TiN(111), with a full layer of F in the places of the next N versus amorphous SiO2 with 4.1 OH per nm², initial uptake of MoOCl4 with no inhibitor, precursor at 10 Pa by transition-state theory on r2SCAN+rVV10 (no better than guessing on published processes) (remark: this method missed its lab check on sticking probabilities; first steps on ideal surfaces, not a film's selectivity; one patch of a glass that a learned potential made; the slab has a lower form; this approach missed its lab check on selectivity) => log10 of the uptake rate on F-covered TiN over that on SiO2 (250 °C) 1.2, log10 of the uptake rate on F-covered TiN over that on SiO2 (400 °C) 1.8, log10 of the uptake rate on F-covered TiN over that on SiO2 (550 °C) 1.6